Simulation summary

compound; system; method; remark; quadrupole coupling C_Q of ²H [MHz]; field-gradient asymmetry η
amorphous In-Ga-Zn oxide (In:Ga:Zn = 2:1:2); "H atom (neighbours Zn at 1.61 Å (which has 3 O), In at 2.17 Å (5 O); nearest O at 2.56 and 2.88 Å) at an O vacancy holding two H (charge +2; as one H on metal and a hydroxyl; the missing O was bonded to 2 In, 1 Ga and 1 Zn; nearest metals Zn at 1.9 Å, In at 2.2 Å, Ga at 2.4 Å, In at 2.6 Å and Zn at 3.2 Å)"; HSE06 on r²SCAN geometries; "such values missed their lab check, which had only other elements; a learned potential made the glass"; 0.064; 0.11
low-density a-InGaZnO4 (ρ = 5.53 g/cm³); "H atom (of a hydroxyl; nearest O at 0.982 and 1.89 Å; its O has In at 2.13 Å (which has 5 O), In at 2.16 Å (6 O)) at interstitial H (charge -1; as a hydroxyl; nearest metals Zn at 2.3 Å, In at 2.5 Å, In at 2.6 Å, In at 3.0 Å and Ga at 3.5 Å)"; HSE06 on r²SCAN geometries; "such values missed their lab check, which had only other elements; a learned potential made the glass; metals trap two of the electrons, and in HSE06 such forms are almost never as stable as charge +1; includes a lasting rearrangement of the glass"; 0.243; 0.03
In-Ga-Zn oxide (amorphous, 1:2:1 metal atomic ratio); "H atom (of a hydroxyl; nearest O at 1.006 and 1.55 Å; its O has Ga at 1.86 Å (which has 5 O), In at 2.14 Å (6 O), In at 2.61 Å (4 O)) at interstitial H (charge -1; as a hydroxyl; nearest metals Ga at 2.3 Å, In at 2.4 Å, Ga at 2.6 Å, Zn at 2.6 Å and In at 2.6 Å)"; r2SCAN; "such values missed their lab check, which had only other elements; a learned potential made the glass; metals trap two of the electrons, and in HSE06 such forms are almost never as stable as charge +1; includes a lasting rearrangement of the glass"; 0.172; 0.07
In-Ga-Zn oxide (amorphous, 1:1:4 metal atomic ratio); "H atom (neighbours Zn at 1.76 Å (which has 3 O), Zn at 1.83 Å (3 O), Zn at 1.93 Å (4 O); nearest O at 2.64 and 2.65 Å) at an O vacancy holding one H (charge +1; as H on metal; the missing O was bonded to 1 In and 3 Zn; nearest metals Zn at 1.9 Å, Zn at 1.9 Å, Zn at 1.9 Å, In at 2.4 Å and Zn at 3.4 Å)"; HSE06 on r²SCAN geometries; "such values missed their lab check, which had only other elements; a learned potential made the glass; the sign means little, as η is near 1"; -0.037; 0.99
In-Ga-Zn oxide (amorphous, 2:3:1 metal atomic ratio); "H atom (neighbours Ga at 1.54 Å (which has 3 O); nearest O at 2.48 and 2.61 Å) at an O vacancy holding one H (charge -1; as H on metal; the missing O was bonded to 1 In and 2 Ga; nearest metals Ga at 1.8 Å, Ga at 1.8 Å, In at 2.1 Å, Ga at 3.6 Å and Ga at 3.6 Å)"; HSE06 on r²SCAN geometries; "such values missed their lab check, which had only other elements; a learned potential made the glass; it may ionize in a larger cell; metals trap two of the electrons, and in HSE06 such forms are almost never as stable as charge +1"; 0.081; 0.11
amorphous In-Ga-Zn oxide (In:Ga:Zn = 2:2:1); "H atom (of a hydroxyl; nearest O at 0.969 and 2.32 Å; its O has Zn at 1.99 Å (which has 4 O), In at 2.26 Å (6 O), In at 2.47 Å (4 O)) at interstitial H (charge -1; as a hydroxyl; nearest metals Zn at 2.2 Å, In at 2.5 Å, In at 2.6 Å, Ga at 2.7 Å and Zn at 2.7 Å)"; LAK on r²SCAN geometries; "such values missed their lab check, which had only other elements; a learned potential made the glass; metals trap two of the electrons, and in HSE06 such forms are almost never as stable as charge +1; includes a lasting rearrangement of the glass"; 0.292; 0.04
amorphous In-Zn oxide (In:Zn = 1:2); "H atom (neighbours Zn at 1.69 Å (which has 4 O), Zn at 1.82 Å (3 O), In at 2.13 Å (4 O); nearest O at 2.53 and 2.58 Å) at interstitial H (charge -1; as H on metal; nearest metals Zn at 1.7 Å, Zn at 1.8 Å, In at 2.1 Å, Zn at 3.1 Å and Zn at 3.7 Å)"; HSE06 on r²SCAN geometries; "such values missed their lab check, which had only other elements; a learned potential made the glass; usually not the lowest form at this charge"; 0.056; 0.61
amorphous In-Ga-Zn oxide (In:Ga:Zn = 1:1:2); "H atom (neighbours Ga at 1.62 Å (which has 3 O), Ga at 1.78 Å (4 O); nearest O at 2.48 and 2.50 Å) at an O vacancy holding one H (charge -1; as H on metal; the missing O was bonded to 2 Ga and 1 Zn; nearest metals In at 1.8 Å, Zn at 2.1 Å, Ga at 2.7 Å, In at 3.0 Å and Ga at 3.1 Å)"; r2SCAN; "such values missed their lab check, which had only other elements; a learned potential made the glass; it may ionize in a larger cell; metals trap two of the electrons, and in HSE06 such forms are almost never as stable as charge +1"; 0.082; 0.21
In-Ga-Zn oxide (amorphous, 2:1:1 metal atomic ratio); "H atom (neighbours In at 1.91 Å (which has 5 O), In at 2.14 Å (5 O), In at 2.41 Å (5 O); nearest O at 2.61 and 2.79 Å) at an O vacancy holding two H (charge 0; as two H on metals; the missing O was bonded to 3 In and 1 Zn; nearest metals In at 2.0 Å, In at 2.2 Å, In at 2.3 Å, Zn at 3.1 Å and Ga at 3.6 Å)"; r2SCAN; "such values missed their lab check, which had only other elements; a learned potential made the glass"; 0.026; 0.76
In-Ga-Zn oxide (amorphous, 4:1:1 metal atomic ratio); "H atom (neighbours Zn at 1.91 Å (which has 4 O), In at 2.10 Å (5 O), In at 2.10 Å (5 O); nearest O at 2.58 and 2.66 Å) at an O vacancy holding one H (charge +1; as H on metal; the missing O was bonded to 3 In and 1 Zn; nearest metals Zn at 1.9 Å, In at 2.1 Å, In at 2.2 Å, In at 2.4 Å and In at 3.6 Å)"; LAK on r²SCAN geometries; "such values missed their lab check, which had only other elements; a learned potential made the glass"; -0.016; 0.52
In-Ga-Zn oxide (amorphous, 4:2:3 metal atomic ratio); "H atom (of a hydroxyl; nearest O at 0.995 and 1.77 Å; its O has Ga at 1.89 Å (which has 5 O), Zn at 1.93 Å (4 O)) at interstitial H (charge +1; as a hydroxyl; nearest metals Ga at 2.3 Å, Zn at 2.4 Å, Ga at 2.8 Å, In at 3.1 Å and Zn at 3.2 Å)"; r2SCAN; "such values missed their lab check, which had only other elements; a learned potential made the glass"; 0.208; 0.06
amorphous In-Ga-Zn oxide (In:Ga:Zn = 10:1:1); "H atom (neighbours In at 1.77 Å (which has 3 O), In at 2.04 Å (5 O); nearest O at 2.48 and 2.78 Å) at an O vacancy holding two H (charge +2; as one H on metal and a hydroxyl; the missing O was bonded to 3 In; nearest metals In at 1.8 Å, In at 2.3 Å, In at 2.3 Å, In at 3.2 Å and In at 3.6 Å)"; r2SCAN; "such values missed their lab check, which had only other elements; a learned potential made the glass"; 0.067; 0.32
In-Zn-O in the amorphous phase (In:Zn at. ratio 1:5); "H atom (neighbours Zn at 1.66 Å (which has 3 O), Zn at 1.73 Å (3 O); nearest O at 2.65 and 2.75 Å) at an O vacancy holding one H (charge -1; as H on metal; the missing O was bonded to 1 In and 3 Zn; nearest metals Zn at 1.8 Å, Zn at 2.2 Å, In at 2.3 Å, Zn at 2.5 Å and Zn at 3.1 Å)"; LAK on r²SCAN geometries; "such values missed their lab check, which had only other elements; a learned potential made the glass; it may ionize in a larger cell; metals trap two of the electrons, and in HSE06 such forms are almost never as stable as charge +1"; 0.069; 0.21
In-Ga-Zn oxide (amorphous, 5:1:3 metal atomic ratio); "H atom (of a hydroxyl; nearest O at 0.992 and 1.65 Å; its O has In at 2.13 Å (which has 6 O), In at 2.15 Å (4 O), In at 2.31 Å (5 O)) at interstitial H (charge -1; as a hydroxyl; nearest metals Ga at 2.4 Å, In at 2.4 Å, In at 2.7 Å, Ga at 2.9 Å and In at 2.9 Å)"; LAK on r²SCAN geometries; "such values missed their lab check, which had only other elements; a learned potential made the glass; the structure isn't a minimum in HSE06; metals trap two of the electrons, and in HSE06 such forms are almost never as stable as charge +1; includes a lasting rearrangement of the glass"; 0.206; 0.10
In-Ga-Zn oxide (amorphous, 3:1:1 metal atomic ratio); "H atom (neighbours In at 1.85 Å (which has 4 O), In at 1.87 Å (4 O); nearest O at 2.94 and 2.96 Å) at an O vacancy holding two H (charge 0; as two H on metals; the missing O was bonded to 3 In; nearest metals In at 2.0 Å, In at 2.2 Å, In at 2.5 Å, Zn at 2.6 Å and In at 3.6 Å)"; LAK on r²SCAN geometries; "such values missed their lab check, which had only other elements; a learned potential made the glass"; 0.064; 0.30
amorphous Ga-Zn oxide (Ga:Zn = 2:1); "H atom (of a hydroxyl; nearest O at 0.984 and 1.91 Å; its O has Ga at 1.85 Å (which has 4 O), Ga at 1.97 Å (4 O)) at interstitial H (charge -1; as a hydroxyl; nearest metals Ga at 2.5 Å, Ga at 2.5 Å, Zn at 2.9 Å, Ga at 3.0 Å and Ga at 3.2 Å)"; HSE06 on r²SCAN geometries; "such values missed their lab check, which had only other elements; a learned potential made the glass; metals trap two of the electrons, and in HSE06 such forms are almost never as stable as charge +1; includes a lasting rearrangement of the glass"; 0.237; 0.09